| formula | symmetry | functional | computed lowest direct bandgap [eV] |
|---|---|---|---|
| CsInS2 | R-3m | LAK | 2.679 |
| ZnPb2S2Se | Cmc21 | DFT-HSE06 | 2.244 |